Simulation summary

r²SCAN gives a (11-20) slab of Ca2AgAuAs2 (t ≈ 9 Å, outermost Ag atoms replaced with Hg) a calculated band gap of 0.00 eV.